Y3TaO7 in Cmcm (-2% isotropic strain within the (010) plane) was studied in r2SCAN, where its lattice constant a equals 7.262 Å, its b equals 10.64 Å, its c equals 7.322 Å, its density ρ equals 6.569 g/cm3, its average nearest-neighbour interatomic distance equals 2.080 Å and its minimum distance from Ta to its nearest neighbors equals 1.969 Å.

LaCuSb2O7Cl in P4/mmm (pressure: 6 GPa) was studied in r2SCAN, where its lattice constant a equals 3.807 Å, its c equals 11.72 Å, its density ρ equals 5.801 g/cm3, its average nearest-neighbour interatomic distance equals 2.035 Å, its minimum distance from La to its nearest neighbors equals 2.585 Å and its maximum first-shell La–neighbour separation r_max equals 2.692 Å.

Within HSE06, ZnMn2TiO6 in R3 (+1.5% isotropic strain within the (0001) plane) is found to have a lattice constant a of 5.102 Å, a c of 13.90 Å, a density ρ of 5.072 g/cm3, an average nearest-neighbour interatomic distance of 1.927 Å, a minimum distance from Mn to its nearest neighbors of 1.894 Å and a maximum first-shell Mn–neighbour separation r_max of 2.287 Å.

Within HSE06+D3, HfS2Br2 in C2/m (+3% isotropic strain within the (001) plane) is found to have a lattice constant a of 6.895 Å, a b of 12.31 Å, a c of 7.061 Å, a density ρ of 4.783 g/cm3, an average nearest-neighbour interatomic distance of 2.422 Å and a minimum distance from S to its nearest neighbors of 2.048 Å.

Within r2SCAN, rutile WO2 in P42/mnm (at 3 GPa) is found to have a lattice constant a of 4.965 Å, a c of 2.676 Å, a density ρ of 10.87 g/cm3, an average nearest-neighbour interatomic distance of 1.963 Å, a minimum distance from O to its nearest neighbors of 1.963 Å and a maximum first-shell O–neighbour separation r_max of 2.046 Å. As measured, WO2 (monoclinic, P21/c) at ambient pressure has a density of 10.82 g/cm³ (X-ray density).

C2Cl4N3P in Cmcm was studied in HSE06+D3, where its lattice constant a equals 7.288 Å, its b equals 12.87 Å, its c equals 8.765 Å, its density ρ equals 1.929 g/cm3, its average nearest-neighbour interatomic distance equals 1.553 Å and its minimum distance from C to its nearest neighbors equals 1.306 Å.

Within r2SCAN, WIrO4 in Cmmm (-1% isotropic strain within the (100) plane) is found to have a lattice constant a of 6.586 Å, a b of 6.638 Å, a c of 3.013 Å, a density ρ of 11.10 g/cm3, an average nearest-neighbour interatomic distance of 1.963 Å and a minimum distance from W to its nearest neighbors of 1.925 Å.

BaNiCl6 in R-3m was studied in r2SCAN, where its lattice constant a equals 9.295 Å, its c equals 7.827 Å, its density ρ equals 3.477 g/cm3, its average nearest-neighbour interatomic distance equals 2.352 Å, its minimum distance from Ba to its nearest neighbors equals 3.183 Å and its maximum first-shell Ba–neighbour separation r_max equals 3.914 Å.

Y3Pd2Al in P4/mmm was studied in r2SCAN, where its lattice constant a equals 3.515 Å, its c equals 10.80 Å, its density ρ equals 6.303 g/cm3 and its average nearest-neighbour interatomic distance equals 3.037 Å.

PtNi7 in P-6m2 (-2.4% isotropic strain within the (0001) plane) was studied in r2SCAN, where its lattice constant a equals 4.897 Å, its c equals 4.210 Å, its density ρ equals 11.51 g/cm3, its average nearest-neighbour interatomic distance equals 2.429 Å, its minimum distance from Pt to its nearest neighbors equals 2.448 Å and its maximum first-shell Pt–neighbour separation r_max equals 2.550 Å.

Mg2RuCu in P4/mmm (+3% isotropic strain within the (110) plane) was studied in r2SCAN, where its lattice constant a equals 4.182 Å, its c equals 3.525 Å, its density ρ equals 5.751 g/cm3, its average nearest-neighbour interatomic distance equals 2.735 Å, its minimum distance from Ru to its nearest neighbors equals 2.735 Å and its maximum first-shell Ru–neighbour separation r_max equals 3.033 Å.

W2MoCo3 in Pmm2 (at 3 GPa) was studied in r2SCAN, where its lattice constant a equals 2.663 Å, its b equals 3.524 Å, its c equals 8.209 Å, its density ρ equals 13.80 g/cm3, its average nearest-neighbour interatomic distance equals 2.536 Å and its minimum distance from Mo to its nearest neighbors equals 2.592 Å.